According to r²SCAN+rVV10, Fr$_{2}$Au$_{2}$SeS (#38) has an energy of mixing ΔE$_{mix}$ (reference states: FrAuSe and FrAuS, both in space group Cmcm) of 1.632 meV/atom.